Simulation summary

compound, symmetry, system, method, remark, result
β-Ga2O3, C2/m, "Cl migration by the interstitial mechanism, path: the lowest for long-range travel along one line, charge +1", r2SCAN, not checked against measurements, migration barrier 0.28 eV
Ti₅Si₃, "P6₃/mcm, #193", interstitial silver (Agᵢ) diffusion, r2SCAN, not checked against measurements, "migration barrier (along [001]) 0.17 eV; migration barrier (in all three dimensions) 3.25 eV; solution energy at the highest saddle (against bulk Ag) 2.75 eV; energy of the true interstitial above the lowest form, where it takes a host atom's site 0.08 eV; migration barrier as a true interstitial, never resting on a host atom's site 0.09 eV"
the Al adatom on Li-terminated L12 Al3Li(100), -, top atoms shifted to the lowest form found in the cut's own cell, PBEsol, the same calculation in r2SCAN missed its lab check on pure metals' adatoms; its lowest form is Al on Li's site plus Li adatom; may not be converged with the cell's size; this form of the face wouldn't be stable in equilibrium, "migration barrier 0.29 eV; activation energy of diffusion, formation plus migration (stoichiometric crystal at 300 °C) 0.49 eV; saddle-point energy relative to the unreconstructed defect 0.17 eV"
surface Si vacancy on Si-terminated YSi(110) (CrB structure), -, "lowest-energy termination, no surface reconstruction", RPBE, the same calculation in r2SCAN missed its lab check on pure metals' adatoms; uses lower magnetic states in which it wasn't relaxed; this ideal face wouldn't be stable in equilibrium, "migration barrier (along [001]) 1.12 eV; activation energy of diffusion, formation plus migration (along [001], stoichiometric crystal at 300 °C) 1.43 eV"